Computed values

With PBE, we obtain for CsCl-type CoSi a V/N of 10.8 A^3/atom.